Calculated properties

When a dilute solid solution of sulfur in WC-type TaN is calculated with r²SCAN, the ΔH_sol(S on N site) is 0.62 eV, the solution energy of S on the N site at saturation is 2.37 eV and the volume change per S atom substituting for N is 9.1 Å^3.
When a dilute solid solution of sulfur in Ti7TaN8 in Fm-3m is calculated with r²SCAN, the ΔH_sol(S on N site) is 0.46 eV, the solution energy of S on the N site at saturation is 2.36 eV and the volume change per S atom substituting for N is 10.7 Å^3.